Relaxed structures from a DFT study of B on Zn's site in MgZn3Se4 (P-43m)

They can include metastable forms and reference structures, such as a clean host or a free molecule. Learned potentials proposed many of the starting structures, and made any amorphous part.

A periodic cell (BMg6Se24Zn17, charge +1), relaxed in r2SCAN:
48
Lattice="-5.7376 -5.7376 5.7376 -5.7376 5.7376 5.7376 -5.7376 0 -11.4751" pbc="T T T"
Se -7.014 1.679 -7.377
Mg -5.73 0.068 -5.761
Zn -8.554 2.96 -5.753
Mg -11.499 -5.664 -5.693
Zn -8.672 -2.788 -5.707
Mg -11.435 -0.02 -5.707
Se -7.206 -1.433 -4.292
Se -9.979 1.51 -4.306
Se -10.219 -4.058 -4.075
Se -12.738 -1.62 -4.086
B -11.492 -2.84 -2.853
Zn -8.673 -0.032 -2.919
Zn -2.882 0 -2.858
Zn -11.481 2.873 -2.86
Zn -14.295 -0.031 -2.8
Zn -5.787 2.878 -2.799
Se -10.234 -1.62 -1.632
Se -7.218 -4.245 -1.468
Se -4.276 -1.475 -1.463
Se -7.284 1.422 -1.462
Se -15.767 -1.43 -1.427
Se -12.982 1.506 -1.413
Se -10.035 4.267 -1.434
Zn -8.677 -2.915 -0.021
Mg -11.525 -0.021 -0.008
Mg -5.75 0.004 -0.001
Zn -8.62 2.853 0.031
Se -7.248 -1.485 1.42
Se -10.05 -4.242 1.511
Se -12.988 -1.401 1.537
Se -10.021 1.423 1.463
Se -4.279 1.495 1.485
Se -7.219 4.266 1.485
Zn -5.707 -2.86 2.817
Zn -2.806 0.056 2.8
Zn -11.469 2.868 2.848
Zn -8.618 -0.041 2.879
Zn -14.427 0.058 2.948
Zn -5.766 2.867 2.912
Se -7.184 -4.244 4.244
Se -4.239 -1.403 4.222
Se -9.988 -1.485 4.337
Se -7.209 1.417 4.298
Zn -8.608 2.848 5.727
Zn -8.554 -2.914 5.777
Mg -11.486 0.006 5.758
Se -9.949 1.421 7.218
Se -7.19 4.266 7.189

A periodic cell (BMg6Se24Zn17, charge -1), relaxed in r2SCAN:
48
Lattice="-5.7376 -5.7376 5.7376 -5.7376 5.7376 5.7376 -5.7376 0 -11.4751" pbc="T T T"
Zn -8.558 0.043 -8.611
Se -7.139 1.7 -7.3
Se -9.971 -1.419 -7.182
Mg -5.708 0.117 -5.81
Mg -11.39 -5.677 -5.694
Zn -8.624 -2.9 -5.672
Mg -11.471 -0.04 -5.651
Zn -8.6 2.922 -5.705
Se -7.145 -1.409 -4.341
Se -10.007 1.479 -4.25
Se -10.009 -4.218 -4.233
Se -12.859 -1.569 -4.084
Zn -8.599 -0.051 -2.886
Zn -2.839 -0.008 -2.87
Zn -11.459 2.931 -2.874
Zn -14.278 -0.018 -2.764
Zn -5.712 2.861 -2.816
B -12.351 -1.994 -2.028
Se -9.977 -1.628 -1.632
Se -4.256 -1.505 -1.514
Se -7.213 1.441 -1.459
Se -12.94 1.583 -1.486
Se -9.988 4.312 -1.472
Mg -11.726 -0.333 -0.339
Zn -8.583 -2.874 -0.057
Mg -5.726 -0.039 -0.031
Zn -8.681 2.808 0.005
Se -10.12 1.323 1.33
Se -1.459 -1.433 1.439
Se -9.971 -4.247 1.483
Se -7.199 -1.477 1.456
Se -4.275 1.451 1.461
Se -7.223 4.218 1.462
Se -12.945 -1.499 1.565
Zn -8.662 0.002 2.804
Zn -14.353 0.071 2.813
Zn -11.451 2.822 2.759
Zn -5.69 -2.835 2.87
Zn -5.765 2.827 2.894
Se -7.16 -4.267 4.266
Se -9.947 -1.487 4.323
Se -7.227 1.401 4.293
Se -12.875 1.459 4.258
Se -4.318 4.255 4.273
Zn -8.606 2.862 5.742
Zn -8.535 -2.913 5.789
Mg -11.457 -0.019 5.761
Se -9.981 1.455 7.232

A periodic cell (BMg6Se24Zn17, charge -3), relaxed in r2SCAN with forces of up to 0.17 eV/Å left:
48
Lattice="-5.7376 -5.7376 5.7376 -5.7376 5.7376 5.7376 -5.7376 0 -11.4751" pbc="T T T"
Se -9.898 -1.421 -7.252
Se -6.967 1.446 -7.326
Mg -11.436 -5.696 -5.72
Zn -8.642 -2.926 -5.737
Mg -5.79 -0.034 -5.695
Se -10.065 1.405 -4.39
Se -10.043 -4.214 -4.265
Se -7.267 -1.488 -4.23
Se -4.34 1.401 -4.175
Se -12.666 -1.666 -3.717
Zn -5.805 -2.911 -2.853
Zn -8.867 -0.081 -2.941
Zn -2.838 -0.078 -2.853
Zn -11.453 2.749 -2.948
Zn -5.886 2.769 -2.752
B -12.144 -2.179 -1.805
Se -4.316 -1.499 -1.468
Se -12.953 1.482 -1.465
Se -7.272 -4.26 -1.38
Se -10.13 -1.637 -1.388
Se -7.353 1.288 -1.433
Se -10.085 4.213 -1.439
Zn -13.742 -2.12 -0.501
Mg -11.671 -0.172 0.008
Zn -8.704 2.785 -0.01
Zn -8.67 -2.923 0.139
Mg -5.721 0.004 0.078
Se -4.195 1.522 1.363
Se -7.259 4.192 1.408
Se -7.22 -1.487 1.507
Se -10.124 1.396 1.46
Se -13.043 -1.45 1.735
Zn -2.829 0.108 2.767
Zn -5.673 2.797 2.777
Zn -5.649 -2.891 2.898
Zn -8.669 -0.015 2.93
Zn -14.513 0.089 2.912
Se -7.165 -4.336 4.188
Se -10.135 -1.52 4.226
Se -7.168 1.498 4.206
Zn -7.76 -1.975 5.134
Mg -11.497 -0.044 5.73
Zn -8.545 2.87 5.669
Mg -5.89 -0.227 5.792
Se -9.957 1.451 7.124
Se -7.183 4.247 7.169
Zn -8.549 -0.036 8.534
Se -10.072 -1.415 9.932

A periodic cell (BMg6Se24Zn17, charge -2, atomic moments summing to 0.5 μB), relaxed in r2SCAN:
48
Lattice="-5.7376 -5.7376 5.7376 -5.7376 5.7376 5.7376 -5.7376 0 -11.4751" pbc="T T T"
Se -7.381 1.853 -7.305
Se -9.984 -1.407 -7.144
Mg -5.714 0.277 -5.956
Zn -8.609 -2.816 -5.579
Mg -11.556 -0.066 -5.63
Zn -8.851 2.878 -5.591
Mg -11.549 -5.496 -5.529
Se -12.507 -2.092 -4.445
Se -7.056 -1.291 -4.378
Se -9.881 -4.259 -4.15
Se -10.115 1.413 -4.125
Zn -2.858 -0.036 -2.92
Zn -8.49 -0.01 -2.82
Zn -11.531 2.964 -2.809
B -12.867 -1.966 -2.464
Zn -14.172 -0.372 -2.277
Se -9.718 -1.585 -1.547
Se -4.254 -1.493 -1.488
Se -7.143 1.54 -1.483
Se -9.968 4.36 -1.504
Se -12.96 1.624 -1.37
Mg -11.73 -0.486 -0.623
Zn -8.403 -2.815 -0.012
Mg -5.729 0.01 -0.035
Zn -8.686 2.832 -0.02
Se -10.092 1.334 1.291
Se -9.918 -4.23 1.409
Se -12.917 -1.539 1.411
Se -7.222 4.235 1.424
Se -7.077 -1.45 1.537
Se -1.561 -1.368 1.548
Se -4.349 1.545 1.464
Zn -11.401 2.847 2.72
Zn -11.408 -2.859 2.812
Zn -14.191 0.019 2.789
Zn -8.636 0.052 2.782
Zn -5.603 -2.911 2.899
Zn -2.96 0.128 2.917
Zn -5.84 2.866 2.937
Se -7.225 -4.291 4.189
Se -9.979 -1.442 4.234
Se -7.272 1.431 4.336
Se -12.767 1.451 4.259
Se -4.629 4.258 4.526
Zn -8.621 -2.876 5.692
Mg -11.374 0.012 5.805
Zn -8.655 2.853 5.841
Se -9.858 1.331 7.359

A periodic cell (BMg6Se24Zn17, atomic moments summing to 0.6 μB), relaxed in r2SCAN with forces of up to 0.31 eV/Å left:
48
Lattice="-5.7376 -5.7376 5.7376 -5.7376 5.7376 5.7376 -5.7376 0 -11.4751" pbc="T T T"
Zn -8.561 0.039 -8.645
Se -7.1 1.66 -7.327
Se -9.951 -1.467 -7.239
Zn -8.62 -2.956 -5.756
Mg -5.732 0.041 -5.82
Zn -8.583 2.909 -5.756
Mg -11.45 -0.084 -5.71
Se -7.194 -1.474 -4.354
Se -9.991 -4.268 -4.268
Se -9.995 1.462 -4.318
Se -12.848 -1.57 -4.094
Zn -8.652 -0.085 -2.953
Zn -2.833 -0.027 -2.874
Zn -11.474 2.861 -2.9
B -11.616 -2.781 -2.805
Zn -5.73 2.783 -2.841
Se -10.204 -1.613 -1.632
Se -7.201 -4.289 -1.508
Se -4.259 -1.497 -1.502
Se -12.925 1.444 -1.517
Se -7.257 1.38 -1.489
Se -10.003 4.262 -1.51
Zn -8.672 -2.923 -0.083
Mg -11.498 -0.056 -0.041
Mg -17.141 0.007 0.008
Mg -5.742 -0.044 -0.023
Zn -8.625 2.851 -0.037
Se -7.257 -1.5 1.414
Se -10.019 1.419 1.428
Se -10 -4.305 1.459
Se -12.899 -1.521 1.49
Se -4.284 1.445 1.451
Se -7.207 4.218 1.454
Zn -5.723 -2.853 2.828
Zn -14.359 -0.004 2.781
Zn -11.481 2.855 2.817
Zn -8.643 -0.047 2.858
Zn -5.769 2.811 2.885
Se -4.285 4.239 4.237
Se -7.157 -4.275 4.26
Se -9.979 -1.536 4.307
Se -7.215 1.387 4.292
Mg -11.482 -0.031 5.719
Zn -8.605 2.851 5.721
Zn -8.536 -2.913 5.792
Se -10.01 1.447 7.187
Se -7.196 4.268 7.174
Zn -8.615 -0.012 8.601

A periodic cell (BMg6Se24Zn17, charge -1), relaxed in r2SCAN with forces of up to 0.13 eV/Å left:
48
Lattice="-5.7376 -5.7376 5.7376 -5.7376 5.7376 5.7376 -5.7376 0 -11.4751" pbc="T T T"
Se -7.186 1.58 -7.401
Se -10.008 -1.519 -7.191
Se -10.164 4.387 -7.035
Mg -5.743 0.072 -5.861
Zn -8.639 2.94 -5.785
Zn -8.596 -2.878 -5.675
Mg -11.465 -0.135 -5.637
Mg -11.769 -5.406 -5.368
Se -7.149 -1.404 -4.305
Se -9.969 1.435 -4.295
Se -10.013 -4.099 -4.086
Se -12.908 -1.679 -4.122
B -12.366 -3.732 -3.712
Zn -2.913 -0.019 -2.913
Zn -11.47 2.789 -2.87
Zn -8.613 -0.046 -2.803
Zn -14.356 -0.104 -2.726
Se -7.166 -4.268 -1.452
Se -10.009 -1.483 -1.494
Se -7.183 1.48 -1.475
Se -10.007 4.246 -1.488
Se -4.257 -1.491 -1.45
Se -12.934 1.43 -1.409
Zn -8.618 -2.797 -0.055
Mg -11.387 -0.044 -0.003
Mg -5.746 -0.001 0.002
Zn -8.6 2.858 -0.004
Se -10.017 -4.26 1.415
Se -7.175 -1.491 1.475
Se -12.951 -1.449 1.469
Se -9.975 1.466 1.493
Se -4.348 1.476 1.518
Se -7.214 4.241 1.485
Zn -11.467 -2.865 2.846
Zn -2.882 -0.019 2.841
Zn -11.475 2.874 2.849
Zn -5.705 -2.918 2.853
Zn -14.353 0.035 2.874
Zn -8.577 -0.03 2.884
Zn -5.745 2.902 2.984
Se -7.253 -4.271 4.186
Se -9.991 -1.494 4.274
Se -7.174 1.384 4.34
Mg -11.47 -0.035 5.744
Zn -8.611 2.788 5.746
Zn -8.592 -2.956 5.772
Se -9.967 1.371 7.238
Se -7.259 4.154 7.254

A periodic cell (BMg6Se24Zn17, charge -3), relaxed in r2SCAN with forces of up to 0.13 eV/Å left:
48
Lattice="-5.7376 -5.7376 5.7376 -5.7376 5.7376 5.7376 -5.7376 0 -11.4751" pbc="T T T"
Se -7.042 1.655 -7.758
Se -9.997 4.202 -7.118
Zn -8.67 -2.812 -5.68
Mg -11.48 0.046 -5.706
Mg -6.051 0.327 -5.726
Zn -7.854 2.074 -5.01
Se -10.167 -4.138 -4.239
Se -12.768 -1.461 -4.178
Se -7.261 -1.471 -4.207
Se -10.17 1.495 -4.111
B -12.184 -3.591 -3.901
Zn -2.911 -0.053 -3.031
Zn -14.332 -0.167 -2.762
Zn -8.784 -0.062 -2.77
Zn -11.607 2.902 -2.778
Se -4.284 -1.48 -1.517
Se -7.278 1.517 -1.511
Se -7.236 -4.221 -1.357
Se -10.099 -1.519 -1.39
Se -13.048 1.481 -1.372
Se -10.207 4.386 -1.339
Mg -5.786 0.034 -0.097
Zn -8.702 2.892 -0.056
Mg -11.534 -0.041 0.037
Zn -8.655 -2.756 0.061
Se -1.527 -1.487 1.429
Se -4.354 1.441 1.416
Se -7.21 4.224 1.372
Se -10.03 -4.222 1.482
Se -7.167 -1.411 1.478
Se -10.032 1.468 1.466
Se -13.091 -1.28 1.614
Zn -5.671 -2.871 2.78
Zn -11.502 -2.714 2.869
Zn -8.674 -0.027 2.912
Zn -2.887 0.038 2.862
Zn -11.549 2.822 2.854
Zn -5.678 2.968 2.875
Zn -14.512 0.13 3.028
Se -7.154 -4.377 3.994
Se -7.19 1.48 4.218
Se -9.936 -1.523 4.308
Se -4.293 -1.44 4.267
Mg -5.767 -5.703 5.691
Mg -11.421 -0.039 5.674
Zn -8.598 2.832 5.698
Zn -7.936 -3.67 6.175
Se -9.938 1.403 7.19

A periodic cell (BMg6Se24Zn17, charge -1), relaxed in r2SCAN with forces of up to 0.10 eV/Å left:
48
Lattice="-5.7376 -5.7376 5.7376 -5.7376 5.7376 5.7376 -5.7376 0 -11.4751" pbc="T T T"
Se -7.167 1.751 -7.303
Mg -5.756 0.121 -5.841
Mg -11.432 -5.582 -5.703
Zn -8.695 -2.866 -5.701
Zn -8.699 2.852 -5.68
Se -12.465 -1.982 -4.393
Se -7.219 -1.374 -4.336
Se -9.927 -4.274 -4.21
Se -10.09 1.466 -4.229
Zn -5.768 -2.803 -2.913
Zn -8.714 -0.066 -2.9
Zn -2.852 -0.007 -2.892
Zn -11.512 2.966 -2.883
Zn -5.743 2.848 -2.828
B -12.285 -2.071 -2.316
Zn -13.69 -0.618 -2.03
Se -10.248 -1.585 -1.608
Se -7.18 -4.242 -1.486
Se -4.277 -1.442 -1.488
Se -7.297 1.439 -1.487
Se -10.005 4.325 -1.49
Se -12.923 1.614 -1.421
Zn -8.693 -2.91 -0.081
Mg -11.497 0.008 -0.045
Mg -5.786 0 -0.028
Zn -8.653 2.892 -0.009
Se -7.284 -1.472 1.405
Se -1.479 -1.379 1.425
Se -7.206 4.276 1.433
Se -10.027 -4.27 1.468
Se -12.907 -1.517 1.467
Se -10.033 1.474 1.466
Se -4.328 1.49 1.45
Zn -5.685 -2.857 2.772
Zn -14.285 0.002 2.786
Zn -2.849 0.092 2.828
Zn -8.633 -0.013 2.868
Zn -5.796 2.862 2.881
Se -7.206 -4.247 4.19
Se -4.248 -1.373 4.227
Se -10.006 -1.472 4.316
Se -7.25 1.455 4.293
Se -4.392 4.242 4.344
Zn -8.587 -2.912 5.762
Mg -5.784 -0.029 5.771
Mg -11.418 0.098 5.79
Zn -8.683 2.865 5.787
Se -9.92 1.443 7.28

A periodic cell (BMg6Se24Zn17, charge -1), relaxed in r2SCAN:
48
Lattice="-5.7376 -5.7376 5.7376 -5.7376 5.7376 5.7376 -5.7376 0 -11.4751" pbc="T T T"
Zn -8.557 -0.023 -8.651
Se -6.945 1.46 -7.483
Se -9.98 -1.446 -7.198
Mg -5.741 0.028 -5.77
Mg -11.412 -5.702 -5.654
Zn -8.604 -2.948 -5.735
Mg -11.395 -0.036 -5.589
Se -9.916 1.553 -4.364
Se -9.987 -4.22 -4.263
Se -7.219 -1.447 -4.303
Se -4.291 1.448 -4.228
Se -12.844 -1.549 -4.007
Zn -8.748 -0.015 -2.981
Zn -5.774 -2.875 -2.909
Zn -11.397 2.799 -2.921
Zn -2.852 -0.006 -2.834
Zn -5.754 2.811 -2.77
B -12.224 -2.197 -2.065
Se -10.189 -1.614 -1.61
Se -7.221 -4.268 -1.46
Se -4.279 -1.493 -1.482
Se -12.933 1.489 -1.515
Se -7.277 1.372 -1.449
Se -10.003 4.246 -1.444
Zn -13.666 -2.093 -0.593
Mg -11.541 -0.091 -0.066
Zn -8.701 -2.921 -0.043
Mg -5.766 -0.05 0.005
Zn -8.646 2.823 0.012
Se -7.289 -1.499 1.446
Se -10.056 1.41 1.46
Se -4.301 1.427 1.493
Se -7.23 4.219 1.5
Se -12.889 -1.439 1.628
Zn -14.421 0.036 2.833
Zn -5.757 -2.82 2.894
Zn -8.661 -0.039 2.889
Zn -5.771 2.807 2.926
Se -7.189 -4.258 4.313
Se -7.212 1.362 4.331
Se -9.986 -1.515 4.378
Zn -8.602 2.851 5.719
Mg -11.517 -0.014 5.764
Zn -8.547 -2.91 5.87
Se -10.059 1.51 7.19
Se -7.192 4.217 7.175
Zn -8.662 0.049 8.587
Se -10.087 -1.419 9.963

A periodic cell (BMg12Se48Zn35, charge -1), relaxed in r2SCAN:
96
Lattice="5.7376 11.4751 5.7376 5.7376 5.7376 -11.4751 -5.7376 11.4751 -5.7376" pbc="T T T"
Se 1.484 18.843 -15.577
Zn 2.859 11.458 -14.307
Zn 2.864 17.267 -14.318
Zn 2.849 22.916 -14.236
Se 4.3 12.879 -12.885
Se 1.487 15.725 -12.935
Se 4.284 18.702 -12.895
Se 4.285 24.435 -12.924
Mg 0.007 17.273 -11.566
Zn 2.873 14.309 -11.462
Mg 5.734 17.2 -11.469
Zn 2.841 20.188 -11.502
Mg 5.755 11.364 -11.393
Mg -0.011 11.456 -11.419
Mg 5.731 22.957 -11.448
Mg 5.468 6.071 -11.12
Se 1.513 12.893 -9.964
Se 7.205 12.91 -9.983
Se 4.261 15.733 -9.996
Se -1.439 15.777 -10.04
Se 1.466 18.697 -10.032
Se 7.18 18.686 -10.001
Se 4.275 21.494 -9.967
Se 7.215 24.413 -9.98
Se 4.329 9.799 -9.894
B 4.857 7.747 -9.448
Zn 0.006 14.335 -8.613
Zn 5.731 14.317 -8.605
Zn 2.846 17.22 -8.62
Zn 8.579 17.19 -8.629
Zn 5.735 20.091 -8.574
Zn 2.874 22.968 -8.585
Zn 5.735 25.786 -8.58
Zn 2.93 11.411 -8.539
Zn -2.951 11.468 -8.499
Se 4.305 7.289 -7.398
Se 1.438 10 -7.193
Se 7.18 9.98 -7.233
Se 4.287 12.93 -7.167
Se -1.476 12.967 -7.186
Se 1.464 15.747 -7.196
Se 7.19 15.728 -7.197
Se 4.236 18.688 -7.19
Se 1.458 21.483 -7.202
Se 7.2 21.471 -7.156
Se 4.268 24.41 -7.153
Zn 2.905 8.629 -5.783
Mg 5.816 11.432 -5.751
Zn 2.858 2.879 -5.717
Mg -0.028 5.768 -5.729
Zn -2.952 8.692 -5.727
Mg -0.034 11.473 -5.715
Zn 2.855 14.327 -5.727
Zn 8.591 14.305 -5.726
Zn -2.863 14.357 -5.669
Mg 0.019 17.241 -5.71
Mg 5.695 17.187 -5.741
Zn 8.619 20.003 -5.715
Zn 2.852 20.102 -5.702
Se 1.499 7.215 -4.294
Se 4.274 10.013 -4.276
Se 1.451 12.931 -4.259
Se 7.136 18.657 -4.258
Se -1.479 10.004 -4.226
Se 7.184 12.942 -4.234
Se 4.238 15.737 -4.242
Se 9.959 15.652 -4.22
Se -1.449 15.791 -4.245
Se 1.452 18.728 -4.214
Se 4.218 21.506 -4.205
Zn 2.869 5.725 -2.875
Zn -0.004 8.569 -2.855
Zn 5.735 8.597 -2.881
Zn 2.857 11.456 -2.871
Zn -0.024 14.347 -2.863
Zn 8.588 17.192 -2.892
Zn 5.698 20.071 -2.857
Zn 5.724 14.342 -2.841
Zn 2.853 17.233 -2.846
Zn 0.016 20.168 -2.769
Se 1.479 4.251 -1.47
Se 4.27 7.197 -1.47
Se 1.465 9.983 -1.462
Se 4.249 12.929 -1.455
Se 1.454 15.749 -1.457
Se 7.174 15.751 -1.438
Se 4.217 18.723 -1.428
Se 1.321 21.637 -1.294
Zn 2.858 8.568 0.012
Mg 5.727 11.468 0.013
Zn 2.85 14.344 0.005
Se 4.258 9.986 1.469
Se 7.202 12.938 1.478
Se 4.253 15.758 1.466
Zn 5.73 14.35 2.849
Se 4.229 12.952 4.183

A periodic cell (BMg12Se48Zn35, charge -1), relaxed in r2SCAN:
96
Lattice="5.7376 11.4751 5.7376 5.7376 5.7376 -11.4751 -5.7376 11.4751 -5.7376" pbc="T T T"
Zn 2.868 11.474 -14.331
Zn 0.011 14.385 -14.332
Se 1.494 15.775 -12.952
Se 4.211 24.397 -12.956
Se 4.257 12.927 -12.9
Mg 0.021 17.333 -11.586
Zn -2.83 14.382 -11.488
Mg 5.73 17.237 -11.476
Zn 2.793 20.065 -11.539
Mg 5.718 22.967 -11.479
Zn 2.918 8.575 -11.436
Mg 5.747 11.452 -11.437
Mg 0.088 11.551 -11.42
Zn 2.788 14.317 -11.416
Se 4.736 9.556 -10.102
Se -1.399 15.804 -10.083
Se 7.181 12.986 -10.005
Se 4.259 15.781 -10.015
Se 1.445 18.714 -9.998
Se 4.23 21.481 -10.048
Se 7.199 24.423 -10.004
Se 1.609 12.857 -9.905
Zn 0.1 14.324 -8.722
Zn 2.926 5.848 -8.646
Zn 8.521 11.439 -8.641
Zn -2.856 11.503 -8.598
Zn 5.741 14.418 -8.604
Zn 2.866 17.233 -8.606
Zn 5.739 20.119 -8.601
Zn 2.895 22.978 -8.601
B 4.94 9.419 -8.033
Zn 3.533 10.878 -7.758
Se 4.323 7.491 -7.286
Se 6.994 9.913 -7.34
Se -1.444 13.007 -7.266
Se 1.45 15.793 -7.21
Se 7.234 15.787 -7.202
Se 4.263 18.718 -7.209
Se 1.478 21.518 -7.204
Se 7.237 21.476 -7.17
Se 4.301 24.427 -7.199
Se 1.364 9.979 -7.115
Se 4.311 13.098 -7.113
Mg 5.745 11.481 -5.759
Mg 5.732 17.237 -5.754
Mg 0.007 5.738 -5.746
Zn -2.874 8.625 -5.735
Zn 2.792 8.585 -5.662
Mg -0.049 11.548 -5.725
Mg -5.65 11.551 -5.719
Zn -2.903 14.268 -5.71
Zn 2.839 14.434 -5.705
Zn 8.619 14.375 -5.72
Mg -0.012 17.237 -5.73
Zn 2.875 20.119 -5.728
Se -1.411 9.953 -4.277
Se 1.464 12.989 -4.256
Se 7.218 12.957 -4.264
Se -1.487 15.765 -4.279
Se 10.033 15.797 -4.281
Se 1.471 18.7 -4.272
Se 7.181 18.714 -4.276
Se 4.277 21.523 -4.289
Se 1.461 7.15 -4.218
Se 4.252 10.035 -4.249
Se -4.2 12.913 -4.228
Se 4.282 15.797 -4.243
Zn -2.825 11.456 -2.954
Zn 0.02 2.899 -2.86
Zn 2.923 5.697 -2.873
Zn 5.731 8.655 -2.855
Zn 2.876 11.513 -2.858
Zn -0.028 14.375 -2.865
Zn 5.777 14.389 -2.874
Zn 2.867 17.245 -2.854
Zn -0.026 20.074 -2.866
Zn 5.701 20.106 -2.877
Zn 0 8.564 -2.831
Se 1.51 4.28 -1.475
Se 4.271 7.226 -1.474
Se 1.466 10.028 -1.47
Se -1.47 12.956 -1.47
Se 4.292 12.988 -1.471
Se 1.464 15.768 -1.466
Se 7.268 15.816 -1.495
Se 4.27 18.689 -1.459
Se 1.461 21.478 -1.492
Zn 2.861 8.618 -0.016
Mg 5.751 11.51 0.004
Zn 2.866 14.363 -0.005
Se 4.277 10.012 1.444
Se 1.462 12.972 1.464
Se 7.227 12.985 1.451
Se 4.271 15.755 1.463
Zn 2.889 11.495 2.838
Se 4.286 12.929 4.227

A periodic cell (BMg6Se24Zn17, charge -3), relaxed in r2SCAN:
48
Lattice="-5.7376 -5.7376 5.7376 -5.7376 5.7376 5.7376 -5.7376 0 -11.4751" pbc="T T T"
Se -7.383 1.744 -7.313
Se -9.99 -1.404 -7.128
Mg -5.726 0.283 -5.88
Mg -11.559 -5.507 -5.582
Zn -8.614 -2.835 -5.609
Mg -11.514 -0.053 -5.554
Zn -8.859 2.808 -5.611
Se -12.54 -2.155 -4.533
Se -7.08 -1.344 -4.369
Se -9.891 -4.292 -4.19
Se -10.045 1.381 -4.077
Zn -2.967 0.035 -2.99
Zn -11.51 2.904 -2.877
B -12.568 -2.063 -2.467
Zn -8.26 -0.543 -2.29
Zn -13.917 -0.584 -2.078
Se -10.629 -1.711 -1.809
Se -4.288 -1.458 -1.5
Se -7.142 1.642 -1.546
Se -10.028 4.362 -1.499
Se -12.956 1.592 -1.38
Zn -8.17 -2.239 -0.585
Mg -11.444 -0.044 -0.131
Mg -5.905 -0.024 -0.086
Zn -8.606 2.927 -0.084
Se -9.891 -4.128 1.315
Se -12.935 -1.505 1.377
Se -9.919 1.408 1.374
Se -4.417 1.474 1.434
Se -7.224 4.278 1.448
Se -1.553 -1.378 1.518
Se -7.095 -1.474 1.618
Zn -11.375 -2.835 2.733
Zn -11.42 2.858 2.726
Zn -14.238 -0.028 2.785
Zn -5.631 -2.922 2.938
Zn -8.549 -0.007 2.902
Zn -2.978 0.086 2.885
Zn -5.83 2.859 2.917
Se -7.283 -4.318 4.184
Se -12.799 1.431 4.194
Se -10.017 -1.419 4.269
Se -7.236 1.455 4.387
Se -4.571 4.257 4.474
Zn -8.703 -2.918 5.693
Mg -11.413 0.075 5.814
Zn -8.701 2.886 5.825
Se -9.899 1.396 7.332

A periodic cell (BMg6Se24Zn17, charge -2, atomic moments summing to 0.5 μB), relaxed in r2SCAN with forces of up to 0.28 eV/Å left:
48
Lattice="-5.7376 -5.7376 5.7376 -5.7376 5.7376 5.7376 -5.7376 0 -11.4751" pbc="T T T"
Se -7.286 1.753 -7.318
Se -9.969 -1.392 -7.179
Mg -5.746 0.2 -5.867
Zn -8.779 2.83 -5.659
Mg -11.512 -5.525 -5.62
Zn -8.634 -2.839 -5.627
Mg -11.532 -0.061 -5.644
Se -12.475 -2.126 -4.52
Se -7.156 -1.333 -4.312
Se -9.891 -4.288 -4.184
Se -10.068 1.406 -4.161
Zn -2.886 0.015 -2.962
Zn -5.729 -2.835 -2.937
Zn -11.502 2.925 -2.858
Zn -8.674 -0.179 -2.705
B -12.517 -2.073 -2.47
Zn -13.845 -0.579 -2.083
Se -10.382 -1.659 -1.703
Se -7.128 -4.252 -1.492
Se -4.258 -1.447 -1.494
Se -7.215 1.486 -1.506
Se -10.002 4.331 -1.481
Se -12.924 1.595 -1.369
Zn -8.579 -2.623 -0.23
Mg -11.443 -0.036 -0.077
Mg -5.783 -0.002 -0.033
Zn -8.615 2.88 -0.043
Se -9.939 -4.184 1.365
Se -12.92 -1.528 1.421
Se -9.983 1.449 1.434
Se -4.351 1.508 1.449
Se -7.202 4.271 1.422
Se -7.152 -1.459 1.51
Se -1.508 -1.386 1.494
Zn -11.437 -2.893 2.824
Zn -14.242 -0.012 2.802
Zn -5.625 -2.882 2.853
Zn -8.581 -0.008 2.874
Zn -2.907 0.094 2.867
Zn -5.806 2.875 2.904
Se -7.238 -4.277 4.166
Se -10.026 -1.445 4.264
Se -7.232 1.449 4.33
Se -4.511 4.257 4.446
Zn -8.648 -2.89 5.695
Mg -11.403 0.095 5.795
Zn -8.667 2.868 5.806
Se -9.881 1.406 7.308
